We ran r2SCAN+rVV10 on the (001) surface of lapieite (NiCuSbS<sub>3</sub>) (12.1 Å slab) and found that its ionization potential is 5.15 eV.
We ran r2SCAN+rVV10 on a two-dimensional structure of Ge<sub>2</sub>SnF<sub>8</sub> in C2/m, #12 (2L) and found that its ionization potential is 7.38 eV.
When a neutral Hf vacancy (next to 6 S) in a sheet of Hf2SnS5Se (27-atom cell) is calculated with LDA (remark: doubtful), the ionization potential is 6.33 eV.
We ran HSE06 on a thin (100)-oriented layer of Zn<sub>3</sub>MgO<sub>4</sub> (around 11 angstroms thick, outermost zinc swapped out for cadmium) and found that its ionization potential is 3.93 eV.
We ran r2SCAN+rVV10 on the (100) surface of V<sub>3</sub>SrO<sub>8</sub> in C2/m, #12 (4.3 Å slab) and found that its ionization potential is 6.02 eV.
When the (010) surface of KCaBrI2 in P21/m (4.6 Å film) is calculated with r2SCAN, the ionization potential is 6.83 eV.
We ran r2SCAN on the (100) surface of Ga<sub>6</sub>PAs<sub>5</sub> in C2, #5 (17.9 Å slab) and found that its ionization potential is 5.20 eV.
We ran HISS+SOC on the (100) surface of HgCs<sub>2</sub>ClBr<sub>3</sub> in Immm, #71 (10.9 Å slab) and found that its ionization potential is 6.10 eV.
We ran HSE12s on the (11-20) surface of HgCdS<sub>2</sub> in P3m1, #156 (4.1 Å slab) and found that its ionization potential is 6.44 eV.
We ran PBEsol+D3 on the (11-20) surface of ZnCd<sub>2</sub>Se<sub>3</sub> in P3m1, #156 (4.2 Å slab) and found that its ionization potential is 5.83 eV.
When the (010) surface of SnPbSr<sub>2</sub>O<sub>6</sub> in P2<sub>1</sub>/c, #14 (11.8 Å slab) is calculated with r2SCAN, the ionization potential is 6.28 eV.
When the (100) surface of Ge<sub>4</sub>Si in C2/m, #12 (d<sub>slab</sub> = 11.5 Å, hydrogen termination) is calculated with HSE06@PBE, the ionization potential is 4.88 eV.
When the (110) surface of pyrite PdN<sub>2</sub> (3.4 Å slab) is calculated with HLE17, the ionization potential is 5.61 eV.
We ran r2SCAN on a thin (010)-oriented layer of VCa<sub>2</sub>O<sub>4</sub> (ca. 14 Å thick, in the ordered crystal's own setting, outermost Ca sites occupied by Pb) and found that its ionization potential is 3.87 eV.
When a (010) film of Li2PbO3 (about 14 Å thick, with Sn for the outermost Pb) is calculated with PBEsol, the ionization potential is 5.85 eV.
We ran mBEEF on the (11-20) surface of Li<sub>6</sub>AsSb in P-6m2, #187 (4.5 Å slab) and found that its ionization potential is 3.63 eV.